Computed values

CF adsorbate on Rh(211)
functional: rev-vdW-DF2
remark: this method missed its lab check
ΔE_f (vs. CH₄(g), HF(g), H₂(g)): 1.12 eV

one N atom replacing one O atom in a-InGaZnO₄ cooled at a rate of 3 K ps⁻¹, O site with d(O–Ga) = 1.88 Å, d(O–Zn) = 2.02, 2.10 Å and d(O–In) = 2.29 Å in the defect-free cell, ε_F at CBM, μ = ½E(N₂) and ½E(O₂)
functional: HISS
remark: a learned potential made the glass; not checked against measurements, and a related check on crystals missed; one site in one model; includes a lasting rearrangement of the glass
formation energy of the defect in the +1 charge state: 5.42 eV

Cl on O's site in amorphous In-Ga-Zn oxide (In:Ga:Zn = 4:2:3), at an O site originally bonded to In at 2.07 Å, In at 2.10 Å, In at 2.17 Å, Fermi level at the conduction band minimum, against ½Cl2 and ½O2
functional: DFT (r2SCAN)
remark: a learned potential made the glass; not checked against measurements; one site in one model
formation energy of the defect in the +1 charge state: 0.89 eV

CH₂CHC adsorbed on the Si-precovered (15.4 nm⁻²), Co/Si-terminated (100) surface of CoSi, 1.17 nm² surface supercell
functional: r2SCAN+rVV10//rev-vdW-DF2
remark: the same calculation in rev-vdW-DF2 missed its lab check on clean surfaces; the slab's lower magnetic state isn't used
formation energy with CH₄(g) and H₂(g) as reference states: 3.21 eV
coverage-induced change in adsorption energy from the clean surface (positive if weaker): -0.29 eV